First-principles data

## C2 N2 Ti3 V1 (Cm), neutral interstitial B atom, supercell size: 32 atoms, reference: pure elements
TM results
remark: doubtful: it includes the strain energy of another functional's geometry
formation energy: 2.04 eV

## Ba1 Ca1 S3 Zn1 (Cmcm), neutral native S interstitial, supercell size: 36 atoms, reference: pure elements
SevenNet-0 (machine-learned potential) results
formation energy: 1.00 eV

## Ga6 P5 Sb1 (Cm), neutral P vacancy defect (site 1 of 3), supercell size: 36 atoms, reference: pure elements
SevenNet-l3i5 (machine-learned potential) results
formation energy: 1.70 eV

## Li4 N6 Si2 Sr3 (C2/m), neutral Si vacancy defect, supercell size: 45 atoms, reference: pure elements
DFT-PBEsol results
formation energy: 9.79 eV

## Al5 As4 Ga1 Sb2 (P2), neutral As vacancy defect (site 1 of 3), supercell size: 24 atoms, reference: pure elements
PBEsol+D3 results
remark: doubtful: it includes the strain energy of another functional's geometry
formation energy: 3.65 eV

## Cl5 Co1 La4 (C2/m), neutral Cl vacancy defect (site 1 of 3), supercell size: 30 atoms, reference: pure elements
SevenNet-l3i5 (machine-learned potential) results
formation energy: 3.54 eV

## Nb2CuZn3 (P63/mmc), neutral Nb vacancy, 36-atom cell, from the pure elements
PET-OMat-S (machine-learned potential) results
formation energy: 2.37 eV

## ordered Sn₀.₀₆₂₅Si₀.₉₃₇₅ (P3m1), neutral Si vacancy defect (site 5 of 15), supercell of 64 atoms, under silicon-rich conditions
DFT (LDA) results
remark: doubtful: it includes the strain energy of another functional's geometry
formation energy: 2.75 eV

## Cr1 La1 N4 Zr2 (P2₁/m), neutral antisite La on the Zr sublattice, supercell size: 32 atoms, reference: pure elements
DFT-PBEsol results
formation energy: 2.49 eV

## LiReO3 (R3c), neutral Re-on-Li antisite, 40-atom cell, from the pure elements
DFT (r2SCAN) results
remark: doubtful
formation energy: 4.33 eV

## Mg₃BN₃ (magnesium boronitride) (P6₃/m), neutral native B interstitial, supercell size: 28 atoms, reference: pure elements
rMS-RPBEl results
formation energy: 3.88 eV

## La1 Pd2 Y1 (P4/mmm), neutral interstitial H atom, supercell size: 32 atoms, reference: pure elements
DFT (r2SCAN) results
formation energy: -0.39 eV